RPBE//rev-vdW-DF2 gives the reaction CHOH* → COH* + H* on Mo(321) a barrier height from the adsorbed reactant to the transition state of 0.39 eV.
transition-state theory on r2SCAN-D4//PBE0-D3(BJ) gives the gas-phase reaction GeF4 + NH3 → GeF3(NH2) + HF (remark: not checked against measurements; the barrier from the reactants' complex may be much higher) a log10 of the pseudo-first-order rate constant in s⁻¹ at 100 Pa of co-reactant and 200 °C of -0.1, a log10 of the pseudo-first-order rate constant in s⁻¹ at 100 Pa of co-reactant and 300 °C of 0.5 and a log10 of the pseudo-first-order rate constant in s⁻¹ at 100 Pa of co-reactant and 400 °C of 0.9.
PBE0-D3(BJ)//ωB97X-D3(BJ) predicts that gaseous SiMe2Cl2 (name: dichlorodimethylsilane) (remark: not checked against measurements; the ion is at best metastable) has a first VDE of the corresponding monoanion of 2.19 eV.
CCSD(T)//PBE0-D3(BJ) predicts that the gas-phase reaction [CuI]2 → 2 CuI (remark: not checked against measurements) has a dissociation enthalpy ΔH at 298 K of 244.3 kJ/mol.
ωB97X-D3(BJ) predicts that gaseous IF6⁺ (singlet, cation of: iodine hexafluoride) has a Hirshfeld atomic charge of I of 1.18 e and a Hirshfeld charge q(F) per atom of -0.03 e.
PBEsol ΔSCF on HSE06 geometries gives an O atom (bonded to 1 H at 0.99 Å, 2 Zn at 2.03 to 2.06 Å and 1 In at 2.23 Å; bonded to the added H; 3.0 Å into the amorphous InGaZnO4 from the interface) at interstitial H (charge +1; 2.2 Å into the amorphous InGaZnO4 from the interface) in a stack of amorphous Al2O3 on amorphous InGaZnO4 (remark: atoms' shifts narrowly missed their lab check; one small model of the interface; includes a wider rearrangement of the stack) an O 1s binding energy shift relative to the average inside the defect-free amorphous InGaZnO4 of 1.68 eV, an O 1s initial-state shift with respect to the average binding energy in the interior of the amorphous InGaZnO4 without the defect of 1.06 eV and an O 1s binding energy shift arising from final-state effects, relative to the average line inside the amorphous InGaZnO4 in the absence of the defect of 0.62 eV.
rev-vdW-DF2 predicts that the band of the symmetric C-H stretch of CH3 bonded to Al (2 modes per cell) at the reacting site after the step Si-H* + AlMe3 → Si-AlMe2* + CH4 on H/Si(100)-(2×1) at 1 ML coverage (one H on each dimerized Si) (computational cell 1.2 nm² in area) (remark: the product may have lower forms) has a ⟨d⟩ of the stretching bonds of 1.105 Å.
r²SCAN predicts that Hf0.5Zr0.5O2, tetragonal, S.G. P42/nmc, 6.25% of cation sites occupied by Ce (coherent with the (111) plane of the polar phase at 0% biaxial strain, in its own most stable orientation, one SQS supercell (Hf15Zr15Ce2O64)) (remark: the same calculation in r2SCAN+rVV10 missed its lab check) has an energy difference from the polar Pca2_1 film, E − E_film(Pca2_1) of 46.1 meV per formula unit.